orthorhombic Y2CoIn (No. 63)
functional: DFT (r2SCAN)
mean atomic volume: 24.1 Å³/atom

monoclinic BiV2O4 (No. 9)
functional: DFT (r2SCAN)
remark: the magnetic order is undecided
maximum magnetic moment on an individual atom: 0.82 μ_B
magnetisation μ0M: 0.23 T
Fermi-level spin polarization magnitude: 84 %
energetic preference for ferromagnetism over the lowest-lying alternative ordering: 0.0 meV per magnetic atom

triclinic Mg7PtMo16O56 (No. 1)
functional: hybrid DFT (HSE06)
net magnetization: 0.00 μB/atom

tetragonal CoNi2Zn (No. 123)
functional: DFT (r2SCAN)
E_f: -0.05 eV/atom